Simulation summary

Sn2GeSi3N8 in C2, +1.6% biaxial strain in the (001) plane, other dimensions held; PET-OMat-S (machine-learned potential); E_strain 8.259 meV atom⁻¹; average in-plane normal stress (+ tensile, − compressive) 6.827 GPa